Computed values

DFT-PBE run on CuCo2S4 [Fd-3m] finished: ΔEf = -0.4 eV atom⁻¹